Simulation summary

With r2SCAN+rVV10, we obtain for a-Se-Sb-As (26 at.% Sb and 14 at.% As, balance Se) (remark: a learned potential made the glass) a material density of 4.999 g/cm^3, an elastic modulus of 17.8 GPa, an average coordination number Z of 2.53, a mean nearest-neighbour bond distance of 2.576 Å and an energy of formation from the elements of -0.128 eV/atom.
Calculations on a-Se-Ge-Si (22 at.% Ge and 18 at.% Si, balance Se) with a learned potential yield a mass density ρm of 3.801 g/cm^3, an atomic number density of 33.46 atoms/nm³ and a MCN of 2.791.
Calculations on a-S-Te-Ge (35 at.% Te and 19 at.% Ge, balance S) with r2SCAN+rVV10 (remark: a learned potential made the glass) yield a material density of 3.978 g/cm^3, an elastic modulus of 17.2 GPa, an average coordination number Z of 2.45, a mean nearest-neighbour bond distance of 2.404 Å and an energy of formation from the elements of -0.110 eV/atom.
Calculations on amorphous Zn77Al23 oxide with r2SCAN+rVV10 (remark: a learned potential made the glass) yield a material density of 4.886 g/cm^3, an elastic modulus of 97.1 GPa, an average cation CN of 4.19, a mean nearest-neighbour bond distance of 1.939 Å and an energy of formation from the elements of -1.98 eV/atom.
Calculations on amorphous Ni56Co25B19 with r2SCAN (remark: a learned potential made the glass) yield a material density of 8.425 g/cm^3, an average coordination number Z of 12.0, a mean nearest-neighbour bond distance of 2.394 Å and an energy of formation from the elements of -0.00490 eV/atom.
Calculations on Fe-B-Co metallic glass (34 at.% B and 5 at.% Co, balance Fe) with r2SCAN (remark: a learned potential made the glass) yield a material density of 7.132 g/cm^3, an average coordination number Z of 11.9, a mean nearest-neighbour bond distance of 2.381 Å and an energy of formation from the elements of -0.0431 eV/atom.
Calculations on amorphous Zn65Sn20Ga15 oxide with r2SCAN+rVV10 (remark: a learned potential made the glass) yield a material density of 5.815 g/cm^3, an elastic modulus of 108 GPa, an average cation CN of 4.64, a mean nearest-neighbour bond distance of 1.995 Å and an energy of formation from the elements of -1.68 eV/atom.
Calculations on amorphous hafnium titanium lanthanum oxide (Hf0.65Ti0.19La0.16O1.92) with r2SCAN+rVV10 (remark: a learned potential made the glass) yield a material density of 7.883 g/cm^3, an elastic modulus of 126 GPa, an average cation CN of 6.38, a mean nearest-neighbour bond distance of 2.150 Å and an energy of formation from the elements of -3.67 eV/atom.